We ran rev-vdW-DF2 on OsHBrCl5 in Cm and found that its maximum site-projected spin moment is 1.802 μB and its enthalpy of mixing ΔH_mix from the C2/m end members OsHBr6 and OsHCl6 is -3.167 meV per atom.
We ran DFT-HSE06 on a LaBiO2Te(100) slab in I4mm (d_slab = 8.1 Å) and found that its specific surface energy is 0.69 J m-2.
We ran DFT-PBEsol on Gd substituting for La in BaLaNO in R3m (1 in 7) and found that its lattice constant a is 3.752 Å, its unit-cell edge length c is 18.81 Å, its average nearest-neighbor distance at the 6-coordinate dopant site is 2.493 Å and its volume change per atom is -1.346 %.
We ran CHGNet 0.3.0 (machine-learned potential) on DyCuOSe in P4/nmm (remark: not the ground state) and found that its mean atomic volume is 16.8 A^3/atom.
When the (110) surface of Ir5Rh in Amm2 (6.9 Å film) is calculated with DFT-r2SCAN, the average DOS within approximately ±0.2 eV of the Fermi level is 1.188 states/eV per atom.
We ran MACE-MPA-0 (machine-learned potential) on mercury incorporated on the aluminum sublattice (Hg(Al)) in SrAl2Se4 in Cccm (site fraction 1/16) and found that its substitution energy E_sub is 2.32 eV.
When the (11-20) surface of Cr2TaNbC4 in R-3m (6.1 Å film) is calculated with r²SCAN+rVV10, the net magnetization is 0.68 μB per atom.
We ran DFT-PBEsol on the (100) surface of Hf2Ga5 in P4/mbm (14.0 Å film) and found that its average DOS within approximately ±0.2 eV of the Fermi level is 0.695 states/eV per atom.
We ran DFT (LDA) on the (100) surface of lithium zinc orthophosphate (LiZnPO4) in I-4 (d_slab = 11.8 Å) and found that its calculated electronic band gap is 3.76 eV.
When a NbRh2Al(110) slab in P4/mmm (d_slab = 8.1 Å) is calculated with DFT-r2SCAN, the average DOS within approximately ±0.2 eV of the Fermi level is 0.802 states/eV per atom.
When a 2D form of PtPd2Te3Se3 in R3 (3L) is calculated with DFT (LDA), the average DOS within approximately ±0.2 eV of the Fermi level is 0.380 states/eV per atom.
When a neutral Sn-on-Ge antisite in GeSi2C2Sn in P1 (24-atom cell, from the pure elements) is calculated with DFT-PBEsol, the energy of formation is 1.56 eV.
We ran DFT-r2SCAN on cobalt incorporated on the chromium sublattice (Co(Cr)) in Z phase (NbCrN) (site fraction 1/8) (remark: doubtful) and found that its substitution energy E_sub is 0.15 eV.
When the (110) surface of AgAl3 in P4/nmm (6.1 Å film) is calculated with optB86b-vdW (remark: doubtful: it includes the strain energy of another functional's geometry), the specific surface energy is 1.12 J m-2.
When lutetium incorporated on the silver sublattice (Lu(Ag)) in monoclinic disilver carbonate (with 8.33% lutetium) is calculated with DFT-HSE06, the calculated maximum bandgap in the neighbourhood of the Fermi energy is 1.391 eV and the calculated energy gap between occupied and unoccupied states is 1.391 eV. Measurements on undoped Ag2CO3 (monoclinic, P21/m) find a band gap of 2.5 eV.
When neutral antisite silver on the palladium sublattice (Ag(Pd)) (site 2 of 4) in PtPd9Ag2 in P4/mmm (24-atom host supercell) is calculated with DFT-r2SCAN, the average DOS within approximately ±0.4 eV of the Fermi level is 1.196 states/eV per atom.